Calculations on the Cu adatom on the (100) surface of titanium nitride (space group Fm-3m, #225) (Cu bound to 1 terrace Ti midway between steps, Cu–Cu spacing 8.4 Å parallel to the steps, which run along [010] between 10.5 Å terraces on non-reconstructed vicinal (501)) with GGA-PBEsol (remark: not checked against measurements; on a coarse k-mesh; may be a saddle) yield an energy above its best site in the terrace's middle of 0.13 eV.